Simulation summary

r2SCAN meta-GGA predicts that monoclinic La2 Pd1 Pt1 Zn1 (space group P21/m, No. 11) has an occupation n_5d per Pt atom of 8.9, an occupied Pt 5d band center relative to the Fermi level of -3.63 eV, an occupation n_3d per Zn atom of 10 and an occupied Zn 3d band center relative to the Fermi level of -7.32 eV.